r²SCAN+rVV10 gives the reaction Cu(acac)2 → Cu(acac)* + acac* (dissociative adsorption) on bare W(110) (1.13 nm² cell) (remark: crowded by its periodic images; the saddle covers only a later part of the step) a TS bond length of the shorter of the two Cu–O bonds that are cleaved of 2.01 Å, a transition-state interatomic distance of the Cu–O bond broken in the reaction, larger of two values of 3.07 Å and a lower bound on the imaginary mode frequency at the first-order saddle point of 186 cm-1.